Calculated properties

HSE06 with spin-orbit coupling run on Rb3Nb2AsSe11 in Cc, #9, cell and ions relaxed in r2SCAN+rVV10 finished: calculated band gap = 1.92 eV
vdW-DF-cx run on Heusler alloy Ru2TiGe finished: calculated band gap = 0.00 eV
r2SCAN0 run on Cs2HgSn3S8 in P212121, #19 finished: calculated band gap = 3.80 eV [expt.: band gap 2.72 eV (orthorhombic)]
revPBE run on Fe2BP3O12 in P63/m, #176 finished: calculated band gap = 1.42 eV